Crystal	Case	Method	Remark	Result
a-InGaZnO (In:Ga:Zn = 2:2:1)	O atom (bonded to 1 Ga and 2 Zn at 1.82 to 1.94 Å), quenched, defect-free, sample ID 7	HSE06 on r2SCAN geometries	such values missed their lab check; a learned potential made the glass	oxygen-17 quadrupolar coupling C_Q 4.81 MHz
decomposition of surface-bound CH2CHCH to surface-bound CH2CHC and hydrogen adatom on Ru(0001)	-	r2SCAN+rVV10//rev-vdW-DF2	not checked against measurements	ΔrE for separately adsorbed species -0.40 eV